First-principles data

DyAuSn (P63mc)
functional: DFT-r2SCAN
absorption of a small sphere in water (400 to 700 nm): 10 μm²/μm³
absorption of a small sphere in water (700 to 1350 nm): 2.5 μm²/μm³